DFT results

At the r2SCAN+rVV10 level, C$_{9}$H$_{18}$CoN$_{3}$OS$_{2}$ (P-1) shows a mean atoms-in-molecules (AIM) charge on N of -0.67 e, a mean atoms-in-molecules (AIM) charge on H of 0.04 e, a mean atoms-in-molecules (AIM) charge on Co of 0.97 e, a mean atoms-in-molecules (AIM) charge on C of 0.18 e, a mean atoms-in-molecules (AIM) charge on O of -0.48 e and a mean atoms-in-molecules (AIM) charge on S of -0.43 e.

According to r²SCAN, nickel iridium boride (NiIrB) (Fdd2) has a mean atoms-in-molecules (AIM) charge on Ni of 0.26 e, a mean atoms-in-molecules (AIM) charge on Ir of -0.44 e and a mean atoms-in-molecules (AIM) charge on B of 0.18 e.

According to r²SCAN, samarium nickel gallium germanide (Sm$_{2}$NiGa$_{9}$Ge$_{2}$) (P4/nmm) has a mean atoms-in-molecules (AIM) charge on Sm of 1.44 e, a mean atoms-in-molecules (AIM) charge on Ni of -0.52 e, a mean atoms-in-molecules (AIM) charge on Ga of -0.08 e and a mean atoms-in-molecules (AIM) charge on Ge of -0.81 e.

At the r²SCAN level, MgRhPt$_{2}$ intermetallic (Cmmm) shows a mean atoms-in-molecules (AIM) charge on Mg of 1.63 e, a mean atoms-in-molecules (AIM) charge on Rh of -0.04 e and a mean atoms-in-molecules (AIM) charge on Pt of -0.80 e.

According to r²SCAN, Pd$_{2}$PtZn$_{6}$ intermetallic (C2/c) has a mean atoms-in-molecules (AIM) charge on Pd of -0.59 e, a mean atoms-in-molecules (AIM) charge on Pt of -0.98 e and a mean atoms-in-molecules (AIM) charge on Zn of 0.36 e.

According to r2SCAN+rVV10, yttrium bismuth antimonide (Y$_{4}$Bi$_{2}$Sb) (I-42d) has a mean atoms-in-molecules (AIM) charge on Y of 1.45 e, a mean atoms-in-molecules (AIM) charge on Bi of -1.89 e and a mean atoms-in-molecules (AIM) charge on Sb of -2.02 e.

According to r2SCAN+rVV10, Sc$_{7}$BBr$_{12}$ (R-3) has a mean atoms-in-molecules (AIM) charge on Sc of 1.63 e, a mean atoms-in-molecules (AIM) charge on B of -2.58 e and a mean atoms-in-molecules (AIM) charge on Br of -0.74 e.

At the r²SCAN level, Zr$_{3}$FeRh$_{2}$ intermetallic (P4/mmm) shows a mean atoms-in-molecules (AIM) charge on Zr of 1.45 e, a mean atoms-in-molecules (AIM) charge on Fe of -1.20 e and a mean atoms-in-molecules (AIM) charge on Rh of -1.57 e.